Calculated properties

Within r2SCAN+rVV10, t-HfO₂ (space group P42/nmc) with 3.12% Sr on cation sites, 1.56% compensating V_O and 1.56% uncompensated V_O, each per O site (fully relaxed Hf₃₁SrO₆₂ supercell, one special quasi-random structure) (remark: not checked against measurements; the tetragonal cell is distorted, and is tetragonal only on average) is found to have a K_VRH of 216 GPa and a GH of 86 GPa.